DFT results

According to rev-vdW-DF2, conversion of the ring substituent C(CH)(CH3) to C(C)(CH3) in adsorbed cyclo[C(C(CH)(CH3))CHCHC(CH3)CHCH] by O*, with formation of OH*, on Ru(0001) (remark: not checked against measurements) has a reaction energy with each species adsorbed separately of 0.50 eV.